Relaxed structures from a DFT study of Si on N's site next to interstitial H in Si3N4 (P63/m)

They can include metastable forms and reference structures, such as a clean host or a free molecule. Learned potentials proposed many of the starting structures, and made any amorphous part.

A periodic cell (HN95Si73, charge -1, net moment 1 μB), relaxed in HSE06:
169
Lattice="0 -13.173 0 11.4082 -6.5865 0 -3.8027 6.5865 11.6245" pbc="T T T"
Si 11.162 -17.025 0.726
N 8.615 -15.322 0.726
Si 5.383 -14.693 0.722
Si 10.029 -14.313 0.728
N 5.176 -12.974 0.717
N 1.349 -11.16 0.726
N 8.985 -11.226 0.725
Si 7.347 -10.615 0.72
N 7.56 -8.932 0.721
N 0.018 -8.734 0.728
N 4.876 -8.745 0.726
Si 9.199 -8.495 0.725
Si 1.62 -8.113 0.731
Si 6.37 -7.667 0.724
H 7.895 -6.681 0.723
Si 9.981 -6.503 0.728
N 1.48 -6.394 0.734
N 5.198 -4.596 0.728
Si 3.61 -3.903 0.732
N 0.994 -2.203 0.726
N 3.785 -2.184 0.729
Si 2.388 -1.152 0.726
Si 7.82 -15.834 2.184
N 6.227 -15.131 2.173
N 2.365 -13.365 2.175
N 10.001 -13.378 2.186
Si 5.145 -12.037 2.174
Si 9.83 -11.654 2.19
Si 2.187 -11.629 2.175
N 6.577 -11.071 2.189
N 3.789 -10.972 2.17
Si 4.047 -9.25 2.159
N 2.448 -8.56 2.188
N 6.102 -6.789 2.23
Si 1.428 -5.456 2.18
Si 6.015 -5.067 2.193
N 0.038 -4.453 2.174
N 2.803 -4.404 2.183
N 7.596 -4.373 2.22
Si 0.227 -2.746 2.202
N 10.353 -17.36 2.25
N 9.985 -8.855 2.279
Si 9.025 -5.355 2.293
N 8.619 -15.319 3.642
Si 5.389 -14.697 3.625
Si 10.033 -14.311 3.643
N 5.178 -12.978 3.626
N 1.364 -11.184 3.64
N 8.964 -11.238 3.638
Si 7.39 -10.507 3.618
N 4.826 -8.792 3.644
N 7.588 -8.784 3.625
Si 1.627 -8.093 3.643
Si 9.191 -8.128 3.642
Si 6.202 -7.743 3.645
N 1.461 -6.374 3.64
N 5.182 -4.592 3.646
Si 3.597 -3.902 3.64
N 1.022 -2.183 3.634
N 3.794 -2.187 3.628
Si 2.413 -1.147 3.625
Si -0.197 -10.424 3.673
N 0.031 -8.722 3.691
N 9.04 -6.384 3.718
Si 5.179 -12.018 5.063
Si 2.202 -11.649 5.085
N 3.797 -10.985 5.085
N 6.58 -10.996 5.071
Si 4.02 -9.273 5.09
N 2.444 -8.557 5.099
N -1.405 -6.784 5.101
N 6.185 -6.786 5.095
Si 1.387 -5.424 5.084
Si 9.003 -5.425 5.138
Si -1.596 -5.066 5.087
Si 6.019 -5.059 5.09
N -0.002 -4.393 5.075
N 2.784 -4.399 5.089
N 7.615 -4.387 5.109
Si 0.204 -2.676 5.086
Si 7.819 -2.669 5.087
N -1.377 -1.975 5.105
N 6.228 -1.973 5.074
N 2.373 -0.202 5.079
N -1.017 2.211 5.114
N 8.623 -15.34 6.541
N 5.22 -12.967 6.502
N 1.376 -11.192 6.541
N 8.976 -11.197 6.534
Si 7.394 -10.485 6.515
N 4.829 -8.764 6.539
N 7.611 -8.771 6.52
Si 1.598 -8.102 6.541
Si -1.381 -7.736 6.547
Si 6.227 -7.736 6.538
N 1.413 -6.378 6.531
N 5.177 -4.606 6.539
Si 3.591 -3.904 6.54
N 1.022 -2.187 6.534
N 3.799 -2.188 6.531
Si 5.394 -1.518 6.524
Si 2.414 -1.153 6.529
Si -0.206 -10.482 6.56
N 0.005 -8.769 6.563
Si 9.204 -8.099 6.55
N 9.031 -6.373 6.582
Si 5.2 -12.014 7.944
N 3.812 -10.976 7.976
N 6.587 -10.965 7.964
Si 4.02 -9.258 7.991
N 2.432 -8.553 7.992
N -1.425 -6.787 7.998
N 6.2 -6.783 7.982
Si 1.375 -5.434 7.983
Si -1.602 -5.062 7.99
Si 6.01 -5.063 7.989
N -0.007 -4.4 7.977
N 2.779 -4.415 7.986
N 7.605 -4.388 8.009
Si 0.214 -2.689 7.987
Si 7.809 -2.671 7.989
N -1.36 -1.973 7.991
N 6.223 -1.978 7.967
N 2.378 -0.203 7.975
Si -2.413 1.168 8.019
Si 2.217 1.525 7.989
N -1.019 2.196 8.006
Si 7.407 -10.423 9.403
N 4.818 -8.733 9.436
N 7.637 -8.722 9.39
Si 1.588 -8.108 9.442
Si 6.23 -7.724 9.438
N 1.376 -6.39 9.427
N 5.16 -4.652 9.436
N -2.439 -4.598 9.435
Si 3.585 -3.924 9.443
N 1.023 -2.209 9.432
N 3.783 -2.2 9.438
Si -2.176 -1.506 9.445
Si 5.386 -1.543 9.432
Si 2.398 -1.159 9.426
N 5.236 0.2 9.363
N 1.381 1.995 9.434
N -2.782 4.408 9.442
N -0.006 -8.771 9.456
Si -1.388 -7.732 9.452
N -2.341 0.213 9.457
Si -0.203 2.687 9.452
Si 5.223 -11.943 10.787
N 6.551 -10.774 10.826
N 6.182 -2.269 10.795
N 2.298 -0.204 10.842
N 3.793 -10.96 10.861
Si 4.017 -9.247 10.893
N 2.426 -8.543 10.896
N -1.437 -6.778 10.902
N 6.198 -6.79 10.894
Si 1.342 -5.45 10.883
Si 6.027 -5.066 10.886
Si -1.616 -5.043 10.9
N 2.774 -4.485 10.874
N 7.644 -4.452 10.907
N -0.014 -4.386 10.898
Si 0.245 -2.665 10.918
Si 7.832 -2.744 10.874
N -1.354 -1.974 10.899
Si -2.374 1.132 10.914
Si 2.213 1.519 10.887
N -0.999 2.184 10.907

A periodic cell (HN95Si73, charge -2), relaxed in HSE06:
169
Lattice="0 -13.173 0 11.4082 -6.5865 0 -3.8027 6.5865 11.6245" pbc="T T T"
Si 11.088 -17.131 0.711
N 8.602 -15.328 0.717
Si 5.396 -14.703 0.715
Si 10.027 -14.339 0.722
N 5.205 -12.976 0.713
N 1.355 -11.16 0.733
N 8.962 -11.247 0.718
Si 7.384 -10.524 0.718
N -0.013 -8.794 0.717
N 4.815 -8.771 0.722
N 7.583 -8.813 0.715
Si 9.225 -8.225 0.686
Si 1.571 -8.149 0.729
Si 6.231 -7.751 0.711
N 1.45 -6.415 0.733
N 5.182 -4.62 0.724
Si 3.602 -3.914 0.729
N 0.993 -2.203 0.727
N 3.795 -2.198 0.722
Si 2.4 -1.165 0.731
Si 10.447 -6.474 0.964
Si 7.831 -15.856 2.174
N 6.23 -15.153 2.17
N 2.453 -13.378 2.177
N 10.006 -13.381 2.177
Si 5.161 -12.027 2.164
Si 2.174 -11.653 2.178
Si 9.823 -11.645 2.179
N 3.784 -10.984 2.173
N 6.572 -11.013 2.17
Si 4.008 -9.27 2.175
N 2.426 -8.565 2.188
N 6.203 -6.799 2.165
Si 1.41 -5.458 2.174
Si 6.026 -5.071 2.172
N 0.031 -4.443 2.173
N 2.799 -4.419 2.178
N 7.605 -4.398 2.197
Si 0.19 -2.718 2.202
N 10.305 -17.31 2.295
N 9.934 -8.893 2.261
Si 9.047 -5.398 2.261
H -0.04 -0.098 2.26
N 8.609 -15.313 3.64
Si 5.396 -14.698 3.617
Si 10.028 -14.312 3.636
N 5.211 -12.973 3.615
N 8.955 -11.26 3.639
N 1.369 -11.175 3.645
Si 7.394 -10.506 3.614
N 4.818 -8.76 3.624
N 7.593 -8.792 3.637
Si 1.615 -8.091 3.646
Si 9.199 -8.126 3.625
Si 6.231 -7.743 3.624
N 1.455 -6.373 3.639
N 5.179 -4.623 3.628
Si 3.596 -3.914 3.631
N 1.037 -2.208 3.637
N 3.804 -2.199 3.631
Si 2.419 -1.158 3.624
Si -0.204 -10.423 3.683
N 0.028 -8.718 3.711
N 8.988 -6.392 3.731
Si 5.185 -12.018 5.059
Si 2.206 -11.648 5.083
N 3.802 -10.978 5.072
N 6.58 -10.99 5.066
Si 4.023 -9.263 5.082
N 2.444 -8.552 5.098
N -1.408 -6.789 5.102
N 6.184 -6.788 5.077
Si 1.383 -5.426 5.082
Si 8.995 -5.427 5.132
Si -1.601 -5.072 5.087
Si 6.018 -5.062 5.08
N -0.005 -4.396 5.082
N 2.786 -4.408 5.086
N 7.608 -4.382 5.108
Si 0.205 -2.678 5.082
Si 7.815 -2.666 5.084
N -1.373 -1.974 5.101
N 6.224 -1.976 5.071
N 2.381 -0.204 5.079
N -1.02 2.204 5.126
N 8.62 -15.341 6.542
N 5.216 -12.965 6.494
N 1.377 -11.198 6.543
N 8.974 -11.2 6.536
Si 7.392 -10.483 6.513
N 4.827 -8.759 6.531
N 7.612 -8.769 6.513
Si 1.594 -8.105 6.541
Si 9.204 -8.097 6.541
Si -1.383 -7.74 6.548
Si 6.229 -7.736 6.528
N 1.407 -6.38 6.533
N 5.172 -4.615 6.531
Si 3.589 -3.906 6.536
N 1.021 -2.186 6.537
N 3.797 -2.19 6.527
Si 5.391 -1.515 6.52
Si 2.415 -1.153 6.533
Si -0.208 -10.49 6.565
N 0.003 -8.775 6.568
N 9.026 -6.373 6.583
N 6.58 -10.96 7.948
Si 5.202 -12.016 7.953
N 3.808 -10.977 7.964
Si 4.018 -9.262 7.985
N 2.427 -8.559 7.989
N -1.422 -6.79 8.002
N 6.199 -6.786 7.974
Si 1.371 -5.434 7.986
Si -1.614 -5.063 7.999
Si 6.007 -5.068 7.985
N -0.013 -4.398 7.988
N 2.773 -4.413 7.982
N 7.601 -4.393 8.006
Si 0.209 -2.684 7.988
Si 7.802 -2.675 7.989
N -1.367 -1.973 7.989
N 6.216 -1.997 7.956
N 2.376 -0.206 7.985
Si -2.419 1.162 8.021
Si 2.219 1.523 7.993
N -1.023 2.189 8.011
N 5.259 0.186 9.338
Si 7.36 -10.444 9.417
N 4.806 -8.727 9.424
N 7.62 -8.738 9.386
Si 1.594 -8.113 9.447
Si 6.221 -7.731 9.434
N 1.398 -6.387 9.434
N 5.151 -4.663 9.431
N -2.461 -4.609 9.443
Si 3.585 -3.919 9.439
N 1.011 -2.19 9.441
N 3.781 -2.204 9.421
Si -2.2 -1.517 9.44
Si 5.384 -1.533 9.426
Si 2.412 -1.16 9.438
N 1.368 1.969 9.438
N -2.79 4.402 9.443
N -0.005 -8.778 9.456
Si -1.394 -7.742 9.454
N -2.356 0.205 9.457
Si -0.209 2.678 9.458
N 3.788 -10.991 10.845
N 6.463 -10.792 10.8
N 6.158 -2.242 10.794
Si 4.031 -9.298 10.88
N 2.431 -8.563 10.891
N -1.431 -6.791 10.905
N 6.201 -6.797 10.891
Si 1.362 -5.44 10.888
Si -1.632 -5.057 10.906
Si 6.012 -5.072 10.889
N -0.021 -4.402 10.892
N 2.768 -4.426 10.886
N 7.627 -4.444 10.904
Si 0.203 -2.686 10.896
Si 7.801 -2.728 10.881
N -1.38 -1.987 10.894
N 2.352 -0.214 10.886
Si -2.399 1.126 10.916
Si 5.209 1.052 10.917
Si 2.222 1.52 10.89
N -1.012 2.171 10.908
